Simulation summary

compound	space group	functional	result
C₁₃H₉BF₂N₂S	Cc	r2SCAN+rVV10	quadrupole coupling size (S) 25.8 MHz; highest NQR line (S) 13.1 MHz
InAsSe₃	C2/m	r2SCAN+rVV10	quadrupole coupling size (As) 106 MHz; highest NQR line (As) 53.2 MHz
K₂Rb₃IO₆	C2/m	r2SCAN	quadrupole coupling size (I) 6.22 MHz; highest NQR line (I) 1.77 MHz
Ti₆KS₈	P3̄	r2SCAN	quadrupole coupling size (Ti) 14.3 MHz; highest NQR line (Ti) 2.76 MHz
Al₂NiDy	Cmcm	r2SCAN	quadrupole coupling size (Al) 7.77 MHz; highest NQR line (Al) 2.32 MHz
Ga₄Ca₃Ge₂	P6̄2m	r2SCAN	quadrupole coupling size (Ge) 70.6 MHz; highest NQR line (Ge) 11.8 MHz
Cu₂LaSiP	I4mm	r2SCAN	quadrupole coupling size (Cu) 7.15 MHz; highest NQR line (Cu) 3.69 MHz; field gradient Vzz (Si) 4.80 ×10²¹ V/m²; field gradient's asymmetry (Si) 0.00; field gradient Vzz (P) 5.38 ×10²¹ V/m²; field gradient's asymmetry (P) 0.00
Pd₁₀LaCa	Pmmm	r2SCAN	quadrupole coupling size (La) 47.2 MHz; highest NQR line (La) 10.1 MHz
InScZnS₃	Cmcm	r2SCAN	quadrupole coupling size (Sc) 12.7 MHz; highest NQR line (Sc) 2.73 MHz; field gradient Vzz (In) -1.45 ×10²¹ V/m²; field gradient's asymmetry (In) 0.83; quadrupole coupling size (In) 27.1 MHz; highest NQR line (In) 4.26 MHz
ZnLaSb	P3m1	r2SCAN+rVV10	quadrupole coupling size (Zn) 4.55 MHz; highest NQR line (Zn) 1.37 MHz; field gradient Vzz (Sb) -7.72 ×10²¹ V/m²; field gradient's asymmetry (Sb) 0.00; quadrupole coupling size (Sb) 101 MHz; highest NQR line (Sb) 30.4 MHz
Al₃LuCaO₇	P2₁	r2SCAN	quadrupole coupling size (Lu) 2045 MHz; highest NQR line (Lu) 437 MHz
Zn₂Pt₆Pd	C2/m	r2SCAN	quadrupole coupling size (Zn) 6.28 MHz; highest NQR line (Zn) 1.85 MHz
NiPd2Ge4	R-3m	r2SCAN	quadrupole coupling size (Pd) 65.6 MHz; highest NQR line (Pd) 19.7 MHz
BaIn2Ga2	I4/mmm	r2SCAN	quadrupole coupling size (In) 186 MHz; highest NQR line (In) 31.0 MHz; field gradient Vzz (Ga) -1.28 ×10²¹ V/m²; field gradient's asymmetry (Ga) 0.00; quadrupole coupling size (Ga) 5.29 MHz; highest NQR line (Ga) 2.64 MHz
C₄H₁₆Cl₂CuN₄O₈	P1̄	r2SCAN+U+rVV10	quadrupole coupling size (Cl) 2.03 MHz; highest NQR line (Cl) 1.02 MHz
Li4ZrNbTe2O12	P1	r2SCAN	quadrupole coupling size (Nb) 54.1 MHz; highest NQR line (Nb) 9.02 MHz
InTiSc₂C	P4/mmm	r2SCAN	quadrupole coupling size (Ti) 83.4 MHz; highest NQR line (Ti) 17.9 MHz; field gradient Vzz (In) -3.80 ×10²¹ V/m²; field gradient's asymmetry (In) 0.03; quadrupole coupling size (In) 70.9 MHz; highest NQR line (In) 11.8 MHz
GaNbNi₂	P6₃/mmc	r2SCAN	quadrupole coupling size (Nb) 64.6 MHz; highest NQR line (Nb) 10.8 MHz; field gradient Vzz (Ga) 11.4 ×10²¹ V/m²; field gradient's asymmetry (Ga) 0.00; quadrupole coupling size (Ga) 47.0 MHz; highest NQR line (Ga) 23.5 MHz
NbV2Co9	P4/mmm	r2SCAN	quadrupole coupling size (V) 0.253 MHz; highest NQR line (V) 0.054 MHz
CeSbN	P4/nmm	r2SCAN	quadrupole coupling size (N) 0.315 MHz; highest NQR line (N) 0.236 MHz
AlTa₂Hf₂C₃	P6₃/mmc	r2SCAN	quadrupole coupling size (Ta) 654 MHz; highest NQR line (Ta) 140 MHz; field gradient Vzz (Al) -4.20 ×10²¹ V/m²; field gradient's asymmetry (Al) 0.00; quadrupole coupling size (Al) 14.9 MHz; highest NQR line (Al) 4.46 MHz
Zn₂CuHf	Cmcm	r2SCAN	quadrupole coupling size (Cu) 6.29 MHz; highest NQR line (Cu) 3.14 MHz; field gradient Vzz (Zn) 2.64 ×10²¹ V/m²; field gradient's asymmetry (Zn) 0.29; quadrupole coupling size (Zn) 7.78 MHz; highest NQR line (Zn) 2.30 MHz
NbTa₃Ti	C2/m	r2SCAN	quadrupole coupling size (Nb) 10.6 MHz; highest NQR line (Nb) 1.71 MHz
ordered In₀.₅Ga₀.₅	Pmmn	r2SCAN	quadrupole coupling size (Ga) 8.73 MHz; highest NQR line (Ga) 4.37 MHz
PdNi₆Ca₃B₂	R3̄m	r2SCAN	quadrupole coupling size (Pd) 236 MHz; highest NQR line (Pd) 70.8 MHz; field gradient Vzz (B) -0.44 ×10²¹ V/m²; field gradient's asymmetry (B) 0.00; quadrupole coupling size (B) 0.435 MHz; highest NQR line (B) 0.218 MHz
GaZr₅Sb₃	P6₃/mcm	r2SCAN	quadrupole coupling size (Sb) 83.5 MHz; highest NQR line (Sb) 22.9 MHz
NiMgTb	Cmcm	r2SCAN	quadrupole coupling size (Ni) 22.9 MHz; highest NQR line (Ni) 11.8 MHz
SrNiIn	C2/m	r2SCAN	quadrupole coupling size (Ni) 9.80 MHz; highest NQR line (Ni) 4.91 MHz; field gradient Vzz (In) 10.5 ×10²¹ V/m²; field gradient's asymmetry (In) 0.06; quadrupole coupling size (In) 196 MHz; highest NQR line (In) 32.6 MHz
Be3Al2Si6O18	P6/mcc	r2SCAN	quadrupole coupling size (Al) 2.63 MHz; highest NQR line (Al) 0.790 MHz; field gradient Vzz (Si) 0.94 ×10²¹ V/m²; field gradient's asymmetry (Si) 0.95
Pd₉MoMg₂	P4/mmm	r2SCAN	quadrupole coupling size (Mo) 0.760 MHz; highest NQR line (Mo) 0.228 MHz
GaHf₂As₃	P4̄m2	r2SCAN	quadrupole coupling size (Ga) 48.8 MHz; highest NQR line (Ga) 24.4 MHz
Ta₂Li₂O₃F₆	P3₁21	r2SCAN	quadrupole coupling size (Ta) 327 MHz; highest NQR line (Ta) 68.4 MHz